Calculated properties

ZrTaAlC in Imm2 was studied in HSE06 hybrid DFT (remark: doubtful: it includes the strain energy of another functional's geometry), where its mixing enthalpy with respect to P63/mmc Ta2AlC and P63/mmc Zr2AlC equals -10.94 meV per atom.